1. missing oxygen atom in a low-density amorphous InGaZnO$_4$ network of 5.53 g/cm³, structure 7, 168 atoms per cell, E$_F$ = E$_C$, μ = ½E(O$_2$): r²SCAN (remark: a learned potential made the glass; not checked against measurements; corrected for the glass's own relaxation) formation energy at the most stable site (charge 0) 2.40 eV